Simulation summary

| Crystal | System | Theory | Remark | Result |
|---|---|---|---|---|
| hydroxylated α-Al2O3(0001) surface with 15.3 bridging OH groups per nm² | C atom (bonded to 3 H and Al) of intact adsorbed AlMe, adsorbed at a surface density of 0.73 × 10¹⁴ per cm² | r²SCAN on r²SCAN+rVV10 geometries | at best metastable, as a reacted form is lower; a bond of the surface opens | net Bader charge of the carbon atom in the ground state -0.69 e; Bader charge on core-ionised C, counting the hole's positive charge -1.34 e; ΔN_Bader of the adsorbate (core-hole state minus ground state, overestimates charge transfer) 0.20 |
| α-cristobalite SiO2(101) surface with 4.9 single silanol groups per nm² | C atom (in C12H15HfO; bonded to 3 C and Hf; one of 2 alike) of the adsorbed product of the step O-Hf(MeCp)2(OMe)* + H2O + H2O → O-Hf(MeCp)2(OH)* + MeOH + H2O (earlier: Hf(MeCp)2Me(OMe) binds at O-H and loses Me as CH4), adsorbed at a surface density of 0.61 × 10¹⁴ per cm² | r²SCAN on r²SCAN+rVV10 geometries | the product may have lower forms | net Bader charge of the carbon atom in the ground state -0.17 e; Bader charge on core-ionised C, counting the hole's positive charge -1.27 e; ΔN_Bader of the adsorbate (core-hole state minus ground state, overestimates charge transfer) 0.09; range of initial-state C 1s core-level shifts among like atoms (max − min) 0.16 eV |
| bare Mo(110) | C atom (in C6H13S; bonded to 2 H, C and S) of reacted HexSH (split into C6H13S (on Mo) and H (on Mo)), coverage 0.89 per nm² | r²SCAN on r²SCAN+rVV10 geometries | other products may be lower | net Bader charge of the carbon atom in the ground state -0.08 e; Bader charge on core-ionised C, counting the hole's positive charge -1.06 e; ΔN_Bader of the adsorbate (core-hole state minus ground state, overestimates charge transfer) 0.75 |
| clean Cu(111) | C atom (bonded to H and 2 N; C-N 1.33 to 1.35 Å) of intact adsorbed 1,2,4-triazole, adsorbed at a surface density of 1.14 × 10¹⁴ per cm² | r²SCAN on r²SCAN+rVV10 geometries | - | net Bader charge of the carbon atom in the ground state 1.06 e; Bader charge on core-ionised C, counting the hole's positive charge -0.26 e; ΔN_Bader of the adsorbate (core-hole state minus ground state, overestimates charge transfer) 0.70 |
| 4H-carborundum | pair made of nitrogen at an interstitial site and nitrogen at an interstitial site, 4H polytype, 0 charge state, C site with 4 Si neighbors at 1.89 Å | r²SCAN | - | Q_C (Bader, single atom at r = 2.7 Å from the defect centre) -2.77 e; Q_Si (Bader, single atom at r = 2.7 Å from the defect centre) 2.84 e; Q_Si (Bader, single atom at r = 2.8 Å from the defect centre) 2.71 e; Q_Si (Bader, single atom at r = 3.1 Å from the defect centre) 2.77 e; Q_C (Bader, single atom at r = 3.2 Å from the defect centre) -2.75 e; Q_Si (Bader, single atom at r = 3.4 Å from the defect centre) 2.77 e |
| hydroxylated monoclinic HfO2(-111), with 2.3 terminal OH and 2.3 bridging OH per nm² | C atom (in C5H9O2; bonded to 2 O and C) of reacted tBuCOOH (split into C5H9O2 (on Hf) and H (on O)), coverage 0.76 per nm² | r²SCAN on r²SCAN+rVV10 geometries | other products may be lower; less sure, as electrons probably drifted into a level that the hole pulls down | Bader charge on core-ionised C, counting the hole's positive charge 0.49 e; ΔN_Bader of the adsorbate (core-hole state minus ground state, overestimates charge transfer) 0.24 |
| clean Ru(0001) | C atom (bonded to 3 H and C) of intact adsorbed BuOH, adsorbed at a surface density of 0.99 × 10¹⁴ per cm² | r²SCAN on r²SCAN+rVV10 geometries | - | net Bader charge of the carbon atom in the ground state -0.02 e; Bader charge on core-ionised C, counting the hole's positive charge -1.13 e; ΔN_Bader of the adsorbate (core-hole state minus ground state, overestimates charge transfer) 0.33 |
| hydrogen-passivated Si(100)-2×1 surface with a single H on every dimer atom | C atom (in C6H10; bonded to 2 H and 2 C; one of 2 alike) of reacted 3-hexyne (inserted into a surface Si-Si bond), adsorbed at a surface density of 0.85 × 10¹⁴ per cm² | r²SCAN on r²SCAN+rVV10 geometries | other products may be lower | net Bader charge of the carbon atom in the ground state 0.05 e; Bader charge on core-ionised C, counting the hole's positive charge -1.08 e; ΔN_Bader of the adsorbate (core-hole state minus ground state, overestimates charge transfer) 0.25 |
| O/TiN(111) (1 ML in bulk-continuation N sites, 1/3 of the O present as OH) | C atom (in C4H8O; bonded to 3 H and C) of reacted butanal (turned into C4H9O2 (with OH from the slab, on Ti)), adsorbed at a surface density of 1.08 × 10¹⁴ per cm² | r²SCAN on r²SCAN+rVV10 geometries | an idealized termination; other products may be lower | net Bader charge of the carbon atom in the ground state -0.04 e |
| clean W(110) | C atom (in C8H10O2Ru; bonded to 3 C and Ru; one of 2 alike) of reacted tricarbonyl(2,3-dimethylbutadiene)ruthenium (split into C8H10O2Ru (on W) and CO (on W)), adsorbed at a surface density of 0.88 × 10¹⁴ per cm² | r²SCAN on r²SCAN+rVV10 geometries | other products may be lower | net Bader charge of the carbon atom in the ground state -0.12 e; range of initial-state C 1s core-level shifts among like atoms (max − min) 0.06 eV |
| bare NiSi(010), in the setting Pnma, whose b is the shortest axis | C atom (in C4F5; bonded to F and 2 C, and to Si of the surface) of reacted hexafluorobutadiene (split into C4F5 (on Ni and Si) and F (on Si)), coverage 0.89 per nm² | r²SCAN on r²SCAN+rVV10 geometries | the thin slab distorts; the surface is metastable, as it has a lower form; other products may be lower | net Bader charge of the carbon atom in the ground state 0.01 e; Bader charge on core-ionised C, counting the hole's positive charge -0.64 e; ΔN_Bader of the adsorbate (core-hole state minus ground state, overestimates charge transfer) 0.67 |
| bare m-ZrO2(-111) surface | C atom (in C4F4; bonded to 2 C and F) of reacted hexafluorobutadiene (split into C4F4 (on O and Zr) and 2 × F (on Zr)), adsorbed at a surface density of 0.75 × 10¹⁴ per cm² | r²SCAN on r²SCAN+rVV10 geometries | other products may be lower | net Bader charge of the carbon atom in the ground state 0.38 e; Bader charge on core-ionised C, counting the hole's positive charge -0.51 e; ΔN_Bader of the adsorbate (core-hole state minus ground state, overestimates charge transfer) 0.36 |
| non-crystalline InGaZnO4 carrying 6.9 OH per nm² of surface | C atom (bonded to 3 H and C; one of 3 alike) of intact adsorbed AlEt3, adsorbed at a surface density of 0.86 × 10¹⁴ per cm² | r²SCAN on r²SCAN+rVV10 geometries | one small patch, and a learned potential made the glass; the surface is metastable, as it has a lower form; at best metastable, as a reacted form is lower | net Bader charge of the carbon atom in the ground state -0.01 e; Bader charge on core-ionised C, counting the hole's positive charge -1.12 e; ΔN_Bader of the adsorbate (core-hole state minus ground state, overestimates charge transfer) 0.06; range of initial-state C 1s core-level shifts among like atoms (max − min) 0.15 eV |
| clean RuAl(110) surface | C atom (in C2H5Zn; bonded to 2 H, C and Zn) of reacted ZnEt2 (split into C2H5Zn (on Ru) and C2H5 (on Ru)), adsorbed at a surface density of 1.00 × 10¹⁴ per cm² | r²SCAN on r²SCAN+rVV10 geometries | other products may be lower | net Bader charge of the carbon atom in the ground state -0.30 e; Bader charge on core-ionised C, counting the hole's positive charge -1.11 e; ΔN_Bader of the adsorbate (core-hole state minus ground state, overestimates charge transfer) 0.70 |
| gaseous trimethylgallium (GaMe3) | C atom (bonded to 3 H and Ga; one of 3 alike), isolated-molecule calculation | r²SCAN on r²SCAN+rVV10 geometries | - | net Bader charge of the carbon atom in the ground state -0.43 e; Bader charge on core-ionised C, counting the hole's positive charge -1.20 e |
| clean CoSi2(111) with the surface stacking sequence Si/Co/Si | C atom (in C3H10AlN; bonded to 3 H and N; one of 3 alike) of reacted AlH3(NMe3) (split into C3H11AlN (on Co and Si) and H (on Co)), adsorbed at a surface density of 0.91 × 10¹⁴ per cm² | r²SCAN on r²SCAN+rVV10 geometries | other products may be lower | net Bader charge of the carbon atom in the ground state 0.23 e; range of initial-state C 1s core-level shifts among like atoms (max − min) 0.35 eV |